Calculated properties

r²SCAN+rVV10 run on tetragonal K4SnS4 (P42/nmc) finished: volume = 30 Å³/atom
r²SCAN run on monoclinic K3TbDy2O6 (C2/m) (remark: 4f levels left out) finished: energy above hull = 0.0 meV/atom, density = 6.00 g/cm³
HSE run on orthorhombic K2SbAs (Amm2) finished: calculated band gap = 0.0 eV
r²SCAN run on tetragonal Sr2AgAu3Sn4 (P-4m2) finished: density = 8.90 g/cm³
r²SCAN run on tetragonal Pd14ZnBi (P4/mmm) finished: permittivity at 633 nm (ε1) = -13, permittivity at 633 nm (ε2) = 20
HSE run on orthorhombic KMnScTe3 (Cmcm) finished: calculated band gap = 1.9 eV
r²SCAN run on orthorhombic LaFe2Ga3 (Cmcm) finished: largest spin moment within a sphere = 2.55 μB, best other order less best altermagnet = -390 meV per magnetic atom
r²SCAN run on monoclinic In(SO4)(OH) (C2/c) finished: hole mass (at 14° from a) = 1.3 m_e, hole mass (along b) = 3.1 m_e, hole mass (at 14° from the normal to the ab plane) = 3.5 m_e
r²SCAN run on tetragonal TaVPd14 (P4/mmm) finished: energy of formation = -0.2 eV/atom
r²SCAN run on NaLaCu2F8 (I422) finished: electron density of states mass = 28 m_e, effective density of conduction states at 300 K = 3.6e+21 per cm³, distance to the next conduction band of its spin = 0.00 eV, hole mass = 46 m_e, hole density of states mass = 18 m_e, effective density of valence states at 300 K = 2e+21 per cm³
r²SCAN+rVV10 run on monoclinic NbBi2 (C2/m) finished: resistivity times mean free path along worst axis = 91.9 ×10⁻¹⁶ Ω m²
r²SCAN run on CaHfAs2 (R-3m) finished: elastic constant (C11) = 151 GPa, elastic constant (C12) = 37.3 GPa, elastic constant (C13) = 48.7 GPa, elastic constant (C33) = 136 GPa, elastic constant (C44) = 64.8 GPa, elastic constant (C14) = 19.5 GPa
r²SCAN run on tetragonal LaRhGeN (P4/nmm) finished: interband ε2 (0.5 eV) = 2.5, interband ε2 (0.75 eV) = 4.9, interband ε2 (1 eV) = 8.6, interband ε2 (1.25 eV) = 7.4, interband ε2 (1.5 eV) = 7.5, interband ε2 (2 eV) = 4.9
r²SCAN run on hexagonal Fe3RhIr3 (P63/m) finished: electrons per atom (filled shells, Fe 3d) = 6.5, band centre from the Fermi level (filled shells, Fe 3d) = -3.54 eV, electrons per atom (filled shells, Rh 4d) = 8.4, band centre from the Fermi level (filled shells, Rh 4d) = -3.08 eV, electrons per atom (filled shells, Ir 5d) = 8.0, band centre from the Fermi level (filled shells, Ir 5d) = -3.67 eV
r²SCAN run on tetragonal VMoNi (P4/nmm) finished: field gradient Vzz (V) = -0.31 ×10²¹ V/m², field gradient's asymmetry (V) = 0.00, quadrupole coupling size (V) = 0.392 MHz, highest NQR line (V) = 0.084 MHz, field gradient Vzz (Mo) = 0.61 ×10²¹ V/m², field gradient's asymmetry (Mo) = 0.00
r²SCAN run on orthorhombic CuZnPdO4 (Imma) finished: energy of formation = -0.9 eV/atom